DFT results

CuTl5O2Te (P4/mmm, no. 123) by SevenNet-0 (machine-learned potential) => volume 28.7 Å³/atom
SrIr2Si2 (I4/mmm) by DFT-PBEsol => volume 17.5 Å³/atom
WMnSrO6 (P312, no. 149) by DFT-PBEsol => volume 13.1 Å³/atom
Al5Ni4Ta (P4/mmm, no. 123), +1% biaxial strain in the (001) plane by MACE-MPA-0 (machine-learned potential) => volume 13.0 Å³/atom